Calculated properties

Formula	Symmetry	Functional	Lattice constant a [Å]	Density [g/cm³]	Mean distance to the nearest neighbour [Å]
TiNiAgAl	F-43m	r2SCAN meta-GGA	6.120	6.995	2.650